Computed values

## TaNb3B4 (space group Pm-3m)
WC results
calculated band gap: 0.00 eV